Calculated properties

Compound, Space group, Method, Remark, Result, expt.
TiGd4O4Se4, "C2/m, monoclinic", r²SCAN, -, elastic constant (C46) 0.5 GPa, -
SnAgY2, "Amm2, orthorhombic", r²SCAN, -, "electrons per atom (filled shells, Y 4d) 1.9; band centre from the Fermi level (filled shells, Y 4d) -1.83 eV; electrons per atom (filled shells, Ag 4d) 9.7; band centre from the Fermi level (filled shells, Ag 4d) -5.23 eV; electrons per atom (filled shells, Sn 5s) 1.4; band centre from the Fermi level (filled shells, Sn 5s) -7.64 eV", -
tetragonal RuTa, -, r²SCAN, -, interband ε2 (0.5 eV) 17; interband ε2 (0.75 eV) 15; interband ε2 (1 eV) 18; interband ε2 (1.25 eV) 20; interband ε2 (1.5 eV) 19; interband ε2 (2 eV) 20, -
GaZnY, "Immm, orthorhombic", r²SCAN, -, permittivity at 633 nm (ε1) -3.3; permittivity at 633 nm (ε2) 12, -
TaAsO4, "Pnna, orthorhombic", HSE06, -, calculated band gap 4.27 eV, -
Sn2Zn2Y, "Cmcm, orthorhombic", r²SCAN, -, states at the Fermi level 0.26 per eV per atom, -
Al2Mo3V3, "R32, rhombohedral", r²SCAN, -, mean spins with what they induce (V) 0.37 μB, -
ZnNi2Ta2, "P4/mbm, tetragonal", r²SCAN, -, nearest neighbours (Ni–Ni) 2.39 Å; nearest neighbours (Ta–Ni) 2.47 Å; nearest neighbours (Ni–Zn) 2.64 Å, -
RhTi6P2, "P-62m, hexagonal", r²SCAN, -, "electrons per atom (filled shells, Ti 3d) 3.0; band centre from the Fermi level (filled shells, Ti 3d) -1.67 eV; electrons per atom (filled shells, Rh 4d) 8.2; band centre from the Fermi level (filled shells, Rh 4d) -3.65 eV; electrons per atom (filled shells, P 3p) 3.9; band centre from the Fermi level (filled shells, P 3p) -4.17 eV", -
TiSc3K3S8, "R-3m, rhombohedral", r²SCAN shifted to the HSE06 gap, -, refractive index at 589 nm (across c) 3.06; refractive index at 589 nm (along c) 2.38, -
YLa2P3, "P-3m1, trigonal", r²SCAN+rVV10, -, wavelength (dip in reflectance) 500 nm; reflectance (dip in reflectance) 31 %, -
YbIr3B2, P6/mmm, r²SCAN, -, absorption of a small sphere in water (400 to 700 nm) 11 μm²/μm³; absorption of a small sphere in water (700 to 1350 nm) 6.5 μm²/μm³, -
C7H14ClN10O6Pr, "P-1, triclinic", r²SCAN+rVV10, -, mean Bader charge (Pr) 2.35 e; mean Bader charge (C) 1.13 e; mean Bader charge (O) -1.27 e; mean Bader charge (N) -0.63 e; mean Bader charge (H) 0.32 e; mean Bader charge (Cl) -0.76 e, -
KRbCsI3, "P21/m, monoclinic", r²SCAN+rVV10, -, energy above hull 43 meV/atom; cohesive energy 2.84 eV/atom; density 3.55 g/cm³; formation energy with spin-orbit coupling -1.679 eV/atom, -
Ti6GeC3, "P21/m, monoclinic", r²SCAN, -, resistivity times mean free path along worst axis 42.4 ×10⁻¹⁶ Ω m², -
AgGe2AsSe6, "C2/c, monoclinic", r²SCAN+rVV10, -, electron mass (at 7° from c) 0.59 m_e; electron mass (along b) 0.79 m_e; electron mass (at 7° from the normal to the bc plane) 0.94 m_e, -
SrMnF4, I41/a, r²SCAN+U, elastically unstable, elastic constant (C11) 89.4 GPa; elastic constant (C12) 59.1 GPa; elastic constant (C13) 31.7 GPa; elastic constant (C33) 81.6 GPa; elastic constant (C44) 14.5 GPa; elastic constant (C66) -56.5 GPa, -
Y5Sc, Cm, r²SCAN, -, magnetic moment 0.69 μB/atom, -
Sr8Li, "I4/mmm, tetragonal", r²SCAN, -, electrons outside the atoms per formula unit 1.15, -
SrAg3Cs4F12, "Im-3m, cubic", r²SCAN, -, mean Bader charge (Cs) 0.92 e; mean Bader charge (Ag) 1.23 e; mean Bader charge (Sr) 1.69 e; mean Bader charge (F) -0.75 e, -
AgPt2NiSc4, "R-3m, rhombohedral", r²SCAN, -, calculated band gap 0.00 eV, -
α-TeO2, -, r²SCAN, -, bulk modulus 40 GPa, "bulk modulus = 46.75 GPa (tetragonal, 298 K, isothermal, Hill average from single-crystal constants, ultrasonic pulse)"
YSc5, R32, r²SCAN, -, plasma frequency 2.51 eV; rms Fermi velocity 2.77 ×10⁵ m/s; resistivity times mean free path 23.1 ×10⁻¹⁶ Ω m²; lowest plasma frequency 2.23 eV; highest plasma frequency 3.00 eV; resistivity times mean free path along best axis 16.1 ×10⁻¹⁶ Ω m², -
Al3GaN4, "Cm, monoclinic", r²SCAN, -, elastic constant (C44) 125 GPa; elastic constant (C55) 137 GPa; elastic constant (C66) 119 GPa; elastic constant (C15) 16.4 GPa; elastic constant (C25) -15.3 GPa; elastic constant (C35) -14.3 GPa, -